First-principles data

Compound & Symmetry & Case & Method & Result & observed \\
\hline
rhombohedral Ag2Ba2Te3 & #166 & - & r2SCAN & density ρ 5.93 g/cc; cohesive energy (E_coh) 3.62 eV atom⁻¹ & - \\
triclinic TiZrAu2O5 & #2 & - & r2SCAN+U & density ρ 8.16 g/cc; signed distance to the hull of all other phases (positive above) 73 meV atom⁻¹; density of states at the Fermi level 0.08 per eV per atom & - \\
rhombohedral Zr8O10N2Se3 & #166 & - & r2SCAN+rVV10 & density ρ 6.10 g/cc; signed distance to the hull of all other phases (positive above) 54 meV atom⁻¹; cohesive energy (E_coh) 7.14 eV atom⁻¹ & - \\
triclinic Sn2ScSbS6 & #1 & - & rev-vdW-DF2 & density ρ 4.21 g/cc; signed distance to the hull of all other phases (positive above) 8 meV atom⁻¹ & - \\
hexagonal GdBaTe2 & #194 & - & r2SCAN & density ρ 6.32 g/cc; signed distance to the hull of all other phases (positive above) 107 meV atom⁻¹; cohesive energy (E_coh) 4.40 eV atom⁻¹; density of states at the Fermi level 0.26 per eV per atom & - \\
rhombohedral bismuth oxide & #167 & - & r2SCAN & density ρ 9.58 g/cc; signed distance to the hull of all other phases (positive above) 44 meV atom⁻¹; cohesive energy (E_coh) 3.86 eV atom⁻¹ & Bi2O3 (P21/c): cohesive energy 1735.6 kJ/mol (298 K, standard enthalpy of atomisation); Bi2O3 (bismite, P21/c): density 9 g/cm³ \\
Ni2HfZrS6 & P2/m & - & r2SCAN+rVV10 & density ρ 5.15 g/cc; signed distance to the hull of all other phases (positive above) 55 meV atom⁻¹; cohesive energy (E_coh) 5.32 eV atom⁻¹; density of states at the Fermi level 0.24 per eV per atom & - \\
monoclinic Ti3ScO6 & #12 & - & r2SCAN+U & density ρ 4.11 g/cc; signed distance to the hull of all other phases (positive above) 18 meV atom⁻¹ & - \\
tetragonal CuSiP2 & #122 & - & r2SCAN & density ρ 3.60 g/cc; signed distance to the hull of all other phases (positive above) 69 meV atom⁻¹; cohesive energy (E_coh) 4.01 eV atom⁻¹; density of states at the Fermi level 0.59 per eV per atom & - \\
triclinic CoEr6Br10 & #2 & - & r2SCAN+rVV10 & density ρ 6.22 g/cc; signed distance to the hull of all other phases (positive above) 0 meV atom⁻¹ & - \\
Ca3IrO6 & P21/c & - & r2SCAN & density ρ 5.31 g/cc; signed distance to the hull of all other phases (positive above) -46 meV atom⁻¹; cohesive energy (E_coh) 5.40 eV atom⁻¹ & - \\
triclinic BeMg2SiBPN6 & #1 & - & r2SCAN & density ρ 3.28 g/cc; cohesive energy (E_coh) 5.35 eV atom⁻¹ & - \\
hexagonal Nb4P3N & #194 & - & r2SCAN+rVV10 & density ρ 6.78 g/cc; signed distance to the hull of all other phases (positive above) 88 meV atom⁻¹; cohesive energy (E_coh) 6.42 eV atom⁻¹; density of states at the Fermi level 0.28 per eV per atom & - \\
orthorhombic TiZr2N4 & #62 & non-spin-polarized & r2SCAN & density ρ 6.06 g/cc; cohesive energy (E_coh) 6.75 eV atom⁻¹ & - \\
monoclinic Fe3BiO6 & #7 & - & r2SCAN+U+rVV10 & density ρ 7.08 g/cc; signed distance to the hull of all other phases (positive above) 29 meV atom⁻¹ & - \\
triclinic Mo2BaTe4 & #2 & - & r2SCAN & density ρ 6.77 g/cc; cohesive energy (E_coh) 3.84 eV atom⁻¹ & - \\
triclinic Li12Mo6O25 & #1 & non-spin-polarized & r2SCAN+rVV10 & density ρ 3.16 g/cc; cohesive energy (E_coh) 5.18 eV atom⁻¹ & - \\
orthorhombic ReMgN3 & #40 & - & r2SCAN & density ρ 4.33 g/cc; cohesive energy (E_coh) 5.05 eV atom⁻¹ & - \\
trigonal NiCuCaTe3 & #156 & - & r2SCAN & density ρ 5.85 g/cc; signed distance to the hull of all other phases (positive above) 227 meV atom⁻¹; cohesive energy (E_coh) 3.43 eV atom⁻¹; density of states at the Fermi level 0.61 per eV per atom & - \\
triclinic PtZnAg2S4 & #1 & - & r2SCAN+rVV10 & density ρ 6.74 g/cc; signed distance to the hull of all other phases (positive above) 47 meV atom⁻¹; cohesive energy (E_coh) 3.71 eV atom⁻¹; density of states at the Fermi level 0.10 per eV per atom & - \\
Y2PtSe4 & P212121 & - & r2SCAN+rVV10 & density ρ 6.78 g/cc; signed distance to the hull of all other phases (positive above) 156 meV atom⁻¹; cohesive energy (E_coh) 5.18 eV atom⁻¹ & - \\
monoclinic CoCu2SbO5 & #14 & - & r2SCAN+U+rVV10 & density ρ 6.01 g/cc; signed distance to the hull of all other phases (positive above) 113 meV atom⁻¹ & - \\
monoclinic Tc2MgLi2O6 & #4 & - & r2SCAN & density ρ 4.85 g/cc; cohesive energy (E_coh) 5.16 eV atom⁻¹ & - \\
hexagonal CrFeSr2O5 & #194 & - & r2SCAN+U & density ρ 4.57 g/cc & - \\